Calculated properties

formula, system, functional, remark, Fermi-referenced Co 2p3/2 XPS binding energy calibrated to a single measured peak [eV]
Co(0001) (clean surface), "surface Co atom (bonded to 9 Co, and to Cl and Mo of the adsorbate; 0.3 Å above the adsorbate-free surface's top heavy atom) beside the adsorbed product of the step MoO2Cl* → MoO2* + Cl* (earlier: MoO2Cl2 dissociates at its bond to Cl), at a coverage of 1.19/nm²", PBEsol ΔSCF on r2SCAN+rVV10 geometries, "its lab check passed, but had no case like this; its calibration, in a metal, may not carry over; the product may have lower forms; about the mean of a spin-split line", 778.15
adsorbate-free (111) surface of CoSi2 with Si/Co/Si as its top three atomic layers, "surface Co atom (bonded to 7 Si, and to I of the adsorbate; 0.5 Å below the adsorbate-free surface's top heavy atom; one of 2 alike) beside reacted SiH2I2 (split into SiH2 (on Co and Si) and 2 × I (on Co and Si)), at a coverage of 0.91/nm²", r2SCAN ΔSCF on r2SCAN+rVV10 geometries, "its lab check passed, but had no case like this; its calibration, in a metal, may not carry over; other products may be lower", 778.36